{"formula": "elementary step *CH3CHCH3 → *CH3CCH3 + *H on the Si/Ti-terminated (131) facet of TiSi2 (C54 structure, a < b < c)", "xc": "harmonic transition-state theory on RPBE//rev-vdW-DF2", "log10 of the forward rate constant in s⁻¹ at 200 °C": 4.2, "log10 of the forward rate constant in s⁻¹ at 300 °C": 5.7, "log10 of the forward rate constant in s⁻¹ at 400 °C": 6.8, "log10 of the reverse reaction rate per site in s⁻¹ at unit coverages and 300 °C": 9.2}
{"formula": "Ru(0001), with a quarter layer of O in hcp hollows (2×2)", "case": "N atom (in N2; bonded to N, and to Ru of the surface) of reacted N2O (split into N2 (on Ru) and O (on Ru)), coverage 0.99 per nm²", "xc": "PBEsol ΔSCF on r2SCAN+rVV10 geometries", "remark": "not checked against measurements; other products may be lower", "core-level N 1s binding-energy shift (relative to N bonded to N and O in gaseous N2O, after adding the adsorbate-free surface's work function) [eV]": -6.80}
{"formula": "*SiCl3 → *SiCl2 + *Cl on TaSi2(10-12) (Si-terminated)", "xc": "harmonic transition-state theory on rev-vdW-DF2", "remark": "this method missed its lab check on barriers", "log10 of the forward rate constant in s⁻¹ at 200 °C": 10.4, "log10 of the forward rate constant in s⁻¹ at 300 °C": 10.8, "log10 of the forward rate constant in s⁻¹ at 400 °C": 11.1, "log10 of the reverse reaction rate per site in s⁻¹ at unit coverages and 300 °C": 8.5}
{"formula": "Ru at an Ti site in a-TiN", "case": "mean over sites", "xc": "PBEsol on r2SCAN geometries", "remark": "not checked against measurements; a learned potential made the glass; some hops don't start from their lowest state; the electronic state varies in some hops; sites were chosen for an easy hop of the host's atom", "vacancy exchange barrier with a neighboring Ti vacancy [eV]": 1.30}
{"formula": "elementary step SiF2I2* → SiFI2* + F* at the Ni/Si-terminated (111) surface of NiSi", "xc": "harmonic transition-state theory on r2SCAN+rVV10//rev-vdW-DF2", "remark": "the same calculation in rev-vdW-DF2 missed its lab check on barriers; only an estimate, as no saddle converged", "log10 of the forward rate constant in s⁻¹ at 200 °C": 1.2, "log10 of the forward rate constant in s⁻¹ at 300 °C": 3.2, "log10 of the forward rate constant in s⁻¹ at 400 °C": 4.6, "log10 of the reverse reaction rate per site in s⁻¹ at unit coverages and 300 °C": -10.7, "common logarithm of the reaction probability per molecule striking the surface from the gas at 300 °C": -8.8}
{"formula": "Sr-doped monoclinic HfO2 (P21/c) with Sr on 3.12% of cation sites and charge-compensating vacancies on 1.56% of O sites", "case": "clamped to the polar phase's (001) plane at -3% biaxial strain, in its own lowest orientation, one quasi-random Hf31SrO63 cell", "xc": "DFT (PBEsol)", "remark": "not checked against measurements", "one third of the trace of the static dielectric tensor at fixed strain": 17.4, "static permittivity normal to the film at fixed strain, with its long axis along the film's normal and its twofold axis in the film's plane": 15.2, "mean high-frequency relative permittivity": 4.97, "lowest principal static κ at fixed strain": 14.8, "intermediate principal value of the clamped static dielectric tensor": 18.2, "largest eigenvalue of the static dielectric tensor at fixed strain": 19.1}
{"formula": "a-In–Ga–Zn–O with cation ratio In:Ga:Zn = 3:1:1", "case": "O atom (bonded to 3 In at 2.03 to 2.15 Å), defect-free, quenched sample 4", "xc": "r2SCAN meta-GGA", "remark": "such values missed their lab check; a learned potential made the glass", "NQCC C_Q for ¹⁷O [MHz]": 5.39, "quadrupolar asymmetry parameter η_Q": 0.54}
{"formula": "substrate-free Hf0.5Zr0.5O2 film with a thickness of 3 cation layers, cut parallel to the (001) plane of the polar Pca21 crystal", "case": "polar axis c, Hf and Zr in alternate planes, with 1 × (OH⁻ added on the positive face and H⁺ added on the negative face) per 26 Å² cell", "xc": "one-shot HSE06 on r2SCAN+rVV10 orbitals and geometries", "remark": "not checked against measurements", "surface energy per unit area (mean of both faces, relative to the crystal and free H2O at 0 K) [J/m2]": 1.21, "relative energy ΔE taking the bulk m-phase (P21/c) and isolated H2O at 0 K as zero [meV per cation]": 731.0, "parent bulk phase energy with the monoclinic (P21/c) bulk set to zero [meV per cation]": 66.7, "ΔE per surface charge pair added by H2O uptake, vs. the bare slab (negative if favorable) [eV]": -3.140}
{"formula": "a-In–Ga–Zn–O with cation ratio In:Ga:Zn = 3:1:2", "case": "O atom (bonded to 2 In and 1 Zn; to 3 In and 1 Zn without the defect; 3.02 Å from the defect) at interstitial H (charge -1; as a hydroxyl; nearest metals In at 2.6 Å, In at 2.6 Å, Ga at 2.7 Å, Zn at 2.8 Å and In at 3.1 Å)", "xc": "LAK on r2SCAN geometries", "remark": "such values missed their lab check; a learned potential made the glass; it may ionize in a larger cell; metals trap two of the electrons, and in HSE06 such forms are almost never as stable as charge +1", "NQCC C_Q for ¹⁷O [MHz]": 2.91}
{"formula": "H2S adsorbed on bare TiC(100)", "case": "coverage 0.82 per nm², intact", "xc": "RPBE", "remark": "at best metastable, as a reacted form is lower in r2SCAN+rVV10", "shortest S-Ti bond length between adsorbate and surface [Å]": 2.92}
{"formula": "substrate-free ZrO2 film with a thickness of 8 cation layers, cut parallel to the (101) plane of the polar Pca21 crystal", "case": "polar axis c, with 1 × (3 O replaced by 2 N) on each face per 37 Å² cell, faces named by its polarization as cut", "xc": "PBEsol on r2SCAN+rVV10 geometries", "remark": "not checked against measurements", "parent bulk phase energy with the monoclinic (P21/c) bulk set to zero [meV per cation]": 52.3}
{"formula": "O interstitial in amorphous InGaZnO4", "case": "at a site where it rests at charge 0 as a peroxide ion, with O bonded to Ga at 1.91 Å, Ga at 2.08 Å, and O bonded to Zn at 2.00 Å, In at 2.17 Å, Fermi level at the conduction band minimum, against ½O2", "xc": "HSE06 hybrid DFT", "remark": "a learned potential made the glass; not checked against measurements, and a related check on crystals missed; one site in one model", "formation energy in charge state 0 [eV]": 1.07}
{"formula": "a-In–Ga–Zn–O with cation ratio In:Ga:Zn = 1:3:2", "case": "In atom (bonded to 6 O at 2.05 to 2.39 Å), defect-free, quenched sample 7", "xc": "r2SCAN meta-GGA", "remark": "such values missed their lab check, which had only other elements; a learned potential made the glass", "quadrupole coupling constant C_Q of ¹¹⁵In [MHz]": 246, "quadrupolar asymmetry parameter η_Q": 0.84}
{"formula": "the gas-phase dissociative ionization e⁻ + ZnEt2(PMe3) → ZnEt2 + PMe3⁺ + 2 e⁻", "xc": "ωB97M-V//ωB97X-D3(BJ)", "remark": "not checked against measurements", "thermodynamic threshold energy at 0 K [eV]": 8.13}
{"formula": "Rh8Zn5B4", "sg": "#65", "case": "r2SCAN structure, axes c < a < b", "xc": "DFT (PBEsol)", "average carrier speed at the Fermi level [×10⁵ m/s]": 5.52}
{"formula": "single Co adatom on 3% biaxially tensile-strained Cu(111)", "xc": "transition-state theory on RPBE with r2SCAN+rVV10's prefactor", "remark": "not checked against measurements; only a scale, as the barrier is under 3 kT", "Γ_hop per path in the easiest direction at 25 °C [s⁻¹]": 3.7e+11, "Γ_hop per path in the easiest direction at 100 °C [s⁻¹]": 5.3e+11, "Γ_hop per path in the easiest direction at 250 °C [s⁻¹]": 8e+11, "Γ_hop per path in the easiest direction at 400 °C [s⁻¹]": 1e+12}